rev-vdW-DF2 run on MoHCp adsorbed on Si-terminated tetragonal MoSi2(112) finished: shortest Mo–Si bond length between adsorbate and surface = 2.56 Å, shortest Mo_ads–Mo_surf distance = 3.22 Å, shortest H–Mo bond length between adsorbate and surface = 1.92 Å, longest Mo-C bond length in the adsorbate = 2.33 Å, intramolecular C–C bond length of the adsorbed species = 1.43 Å, length of the Mo–H bond in the adsorbed state = 1.84 Å